uncoated rutile-phase TiO₂(110), ordered monolayer of the amine C6H7N (R-NH2 → RNH2*, R = phenyl), surface density 2.61 molecules per nm², 1 in each cell / rev-vdW-DF2 (remark: this kind of calculation missed its lab check; sensitive to the slab's thickness; such tilts were far too large) / chain tilt θ_t away from the perpendicular to the surface 57 °
amorphous indium-zinc oxide (1:2 In:Zn), O atom (bonded to 2 In and 2 Zn; 3.09 Å from the defect) at an O vacancy (charge 0; the missing O was bonded to 1 In and 3 Zn; nearest metals Zn at 1.5 Å, Zn at 1.7 Å, Zn at 1.8 Å, In at 2.8 Å and In at 2.9 Å) / HSE06 on r2SCAN geometries (remark: such values missed their lab check; a learned potential made the glass) / ¹⁷O quadrupolar coupling constant C_Q -4.16 MHz
As vacancy near the heterointerface of In₀.₅Al₀.₅As grown pseudomorphically on In₀.₅Ga₀.₅As(001), 0.7 Å into the In0.5Ga0.5As from interface 1, at a site bonded to 1 Al + 1 Ga + 2 In / HSE06 (remark: one site in one model; one charge is only metastable; this method missed its lab check) / thermodynamic charge transition level ε(-1/-2) referenced to the In₀.₅Ga₀.₅As valence band maximum 1.18 eV / CTL (-1/-2) depth below the In₀.₅Ga₀.₅As CBM -0.67 eV / thermodynamic charge transition level ε(-1/-2) referenced to the In₀.₅Al₀.₅As valence band maximum 1.4 eV / CTL (-1/-2) depth below the In₀.₅Al₀.₅As CBM -0.07 eV
an O vacancy with added 2 F near the interface of amorphous HfO2 on monolayer MoS2, 1.1 Å into the amorphous HfO2 from interface 1 / HSE06+D3(BJ) (remark: one site in one model; shallow levels aren't counted) / equilibrium defect charge for any Fermi-level position within the band gap of monolayer MoS₂ 0.00 e
α-cristobalite SiO2(101) with 4.9 single silanols per nm², N atom (in C5H15N2O3Sn; bonded to 2 C and Sn; accepting an H bond from O; one of 2 alike) of the adsorbed product of the step O-SnMe(NMe2)2* + O3 → O-Sn(NMe2)2(OOOMe)* (earlier: SnMe(NMe2)3 binds at O-H and loses NMe2 as HNMe2), coverage 0.61 per nm² / PBEsol ΔSCF on r2SCAN+rVV10 geometries (remark: its lab check passed, but had no case like this; the product may have lower forms) / N 1s core-level binding energy (CLBE, from the surface's pre-adsorption vacuum level, aligned to one measured peak) 404.71 eV
an extra N atom in amorphous Ta50Si20N30, mean over cells, no tunneling / RPBE + harmonic transition-state theory on rescaled r2SCAN geometries and vibrations (remark: not checked against measurements; the glass itself settled at a site, which makes this unsure; exchange with the host's own atoms wasn't searched, and may be easier; for H in metallic glasses such barriers are mostly above the measured ones; a learned potential made the glass; may be off by several orders of magnitude) / log10 diffusivity (m²/s, 25 °C) -41.4 / log10 diffusivity (m²/s, 100 °C) -34.4 / log10 diffusivity (m²/s, 400 °C) -21.9
surface reaction MoOCl₄* + SiI₃* → MoOCl₃* + SiClI₃* on an Mo/Si-terminated (110) slab of tetragonal MoSi₂ / RPBE//rev-vdW-DF2 (remark: this method puts whole depositions too far uphill) / reaction energy relative to isolated adsorbed species, without coadsorbate interactions -0.13 eV
clean zb ZnS(110) slab, etch step *Zn + *SH + HCl(g) → *Zn-Cl + H2S(g) (HCl turning SH into H2S; once the site has reacted with 1 HCl), 1.22 nm² slab cell / RPBE//r2SCAN+rVV10 (remark: not checked against measurements; other bonds change too) / best-site net reaction energy including product desorption, relative to the separated reactants -0.13 eV
reaction Zr(CH3)2Cp2* → Zr(CH3)Cp2* + CH3* on Si-terminated ZrSi2(021) (axes c < a < b) / RPBE//rev-vdW-DF2 (remark: this method puts whole depositions too far uphill) / reaction energy relative to isolated adsorbed species, without coadsorbate interactions -0.58 eV
gaseous SiFClI2, name: chlorofluorodiiodosilane / binary-encounter-Bethe (BEB) theory on G0W0 levels//ωB97X-D3(BJ) (remark: not checked against measurements) / total electron ionization cross section at 12 eV 1.04 Å² / total electron ionization cross section at 15 eV 3.71 Å² / total electron ionization cross section at 20 eV 7.85 Å² / total electron ionization cross section at 30 eV 13.2 Å² / total electron ionization cross section at 50 eV 16.7 Å² / total electron ionization cross section at 70 eV 17.0 Å²
metal-insulator-metal stack of monoclinic (010) ZrO₂ with (001) TiN electrodes and an additional oxygen dose of 5.5 × 10¹⁴ atoms/cm², F on O's site (2.0 Å into the monoclinic ZrO2(010) from the electrode's outer plane; nearest its centre are F at 0.0 Å, Ti at 2.1 Å and Zr at 2.1 Å) in a stack / PBEsol on r2SCAN geometries (remark: atoms' shifts narrowly missed their lab check; one small model of the interface) / defect-induced Ti 2p core-level binding-energy shift without final-state effects, for an individual atom 2.1 Å from the defect centre 0.02 eV / defect-induced Zr 3d core-level binding-energy shift without final-state effects, for an individual atom 2.1 Å from the defect centre 0.19 eV / defect-induced O 1s core-level binding-energy shift without final-state effects, for an individual atom 2.4 Å from the defect centre 0.04 eV / mean defect-induced chemical shift of the oxygen 1s binding energy (initial state, 2 atoms at 2.6 Å from the defect centre) 0.03 eV / defect-induced Zr 3d core-level binding-energy shift without final-state effects, for an individual atom 2.6 Å from the defect centre -0.01 eV / defect-induced O 1s core-level binding-energy shift without final-state effects, for an individual atom 2.7 Å from the defect centre 0.10 eV
tantalum (P4₂/mnm), iridium diffusing interstitially / RPBE on r2SCAN geometries (remark: the same calculation in r2SCAN missed its lab check) / highest saddle-point energy relative to the substitutional solute 4.27 eV
monoclinic HfO₂(001)/amorphous SiO₂ stack, O atom (bonded to 4 Hf at 1.95 to 2.36 Å; 3.0 Å from the defect's centre; 2.7 Å into the monoclinic HfO2 from the interface) at an O vacancy (charge +2; 3.5 Å into the monoclinic HfO2 from the interface) in a stack / r2SCAN ΔSCF on HSE06 geometries (remark: atoms' shifts narrowly missed their lab check; one small model of the interface; atoms move off their sites; the defect has rebonded away from its first site) / O 1s CLS vs. the average BE in the defect-free m-HfO₂ interior 1.83 eV
wurtzite-phase ZnO (10-10), bare prior to replacing O with 2 Cl (4.5 per square nanometre), recoil ejection of ZnCl from the surface, Zn at z_top − 1.23 Å (z_top = highest atom), ZnCl kicked as one unit along the outward normal with its shared ligands, bonded to the surface via 1 Zn-O, 2 Zn-Cl and 1 Cl-Zn, A = 1.34 nm², T = 0 K, 9.182 eV recoil, single trajectory, fragment = kicked atoms + ligands that went with them − any that came off / r2SCAN molecular dynamics (remark: may be off, as the trajectory didn't conserve energy well) / sphere-projected magnetic moment of the leaving fragment at 13.92 fs 0.00 μB / sphere-projected magnetic moment of the leaving fragment at 25.36 fs 0.00 μB / sphere-projected magnetic moment of the leaving fragment at 39.53 fs 0.00 μB / sphere-projected magnetic moment of the leaving fragment at 54.44 fs 0.00 μB / sphere-projected magnetic moment of the leaving fragment at 70.87 fs 0.00 μB / sphere-projected magnetic moment of the leaving fragment at 88.06 fs 0.00 μB
H_i near the HfO₂/GaN(0001) interface, 1.1 Å into the amorphous HfO2 from interface 1, the Ga face, (0001), of GaN against HfO2, bonded to 1 O at charge +1, bonded to 1 Ga + 1 Hf at charge -1, Fermi level at the VBM of GaN, against H2 molecules / HSE06 (remark: one site in one model; not checked against measurements) / E^f (q = +1) -3.05 eV
MgO (Fm-3m), Bi on Mg's site, charge +3, no free-carrier scattering, 1e20 defects/cm³ / HSE06 (partly with r2SCAN force constants) + T-matrix and Boltzmann transport (remark: the same calculation in r2SCAN missed its lab check on dopants that give free carriers; the defect's scattering is probably a little low) / phonon thermal conductivity at 300 K with defect-induced force-constant changes but no mass difference 44.5 W/m·K
amorphous Ga-Zn oxide (Ga:Zn = 1:1), O atom (bonded to 1 Ga and 2 Zn at 1.83 to 1.96 Å), defect-free, quenched sample 5 / HSE06 on r2SCAN geometries (remark: such values missed their lab check; a learned potential made the glass; the sign means little, as η is near 1) / ¹⁷O quadrupolar coupling constant C_Q -5.11 MHz
bilayer of GaSe-type Ga2SSe (S-Ga-Ga-Se from the bottom) on ZrS2 midway between AbC AbbA and AbC BccB stacking, stacking order: bottom → top, anions: uppercase, in-plane lattices: strained to match / rev-vdW-DF2 (remark: not checked against measurements) / ΔV (top vacuum − bottom vacuum) 310.0 mV
gas-phase abstraction Pt(CH3)3Cp + O → Pt(CH2)(CH3)2Cp + OH / transition-state theory with Eckart tunneling on PW6B95-D3(BJ)//ωB97X-D3(BJ) (remark: not checked against measurements) / log10(k_∞/cm³ molecule⁻¹ s⁻¹) at 100 °C -11.1 / log10(k_∞/cm³ molecule⁻¹ s⁻¹) at 200 °C -11.3 / log10(k_∞/cm³ molecule⁻¹ s⁻¹) at 300 °C -11.4 / log10(k_∞/cm³ molecule⁻¹ s⁻¹) at 400 °C -11.5
HfB2 (P6/mmm), Mg migration by the interstitial mechanism / r2SCAN / net Bader charge of the Mg atom in the transition state 1.46 e / local magnetic moment on Mg in the transition state 0 μB / relaxation volume at the saddle point 19.6 Å³ / shortest Mg-Hf interatomic distance at the saddle point 2.10 Å / shortest Mg-B interatomic distance at the saddle point 2.11 Å
amorphous In-Ga-Zn oxide (In:Ga:Zn = 3:2:1), Zn atom (bonded to 3 O; to 4 O without the defect; 2.86 Å from the defect) at an O vacancy (charge +2; the missing O was bonded to 1 In, 2 Ga and 1 Zn; nearest metals In at 2.3 Å, Ga at 2.3 Å, Ga at 2.4 Å, Zn at 2.9 Å and Ga at 3.0 Å) / r2SCAN (remark: not checked against measurements; a learned potential made the glass; without the cell's charged background, about 0.2 eV higher per unit of positive charge; with the core hole its sign may differ) / initial-state zinc 1s core-electron binding energy minus its mean value in the film without defects 0.55 eV / initial-state Zn 1s core-level shift (CLS) from the same atom's binding energy in the pristine structure 0.35 eV
rock salt AlN with Sb on 8.33% of the cation sites, stress-free, one quasi-random Al44Sb4N48 cell / LDA (remark: not checked against measurements) / a lattice parameter 4.121 Å
YAG (YAG), phosphorus incorporated on the yttrium sublattice / HSE06 (remark: the host's gap may be too narrow) / (0/2−) CTL above the VBM 5.02 eV / (0/2−) CTL below the CBM 1.26 eV
EtCpH adsorbed on Ni/Si-terminated NiSi(111) precovered with 1.9 (EtCp) per nm², 1.54 nm² cell, EtCpH: 1-ethylcyclopentadiene / RPBE//rev-vdW-DF2 (remark: the same calculation in rev-vdW-DF2 missed its lab check on clean surfaces) / adsorption energy E_ads (negative = bound) 0.11 eV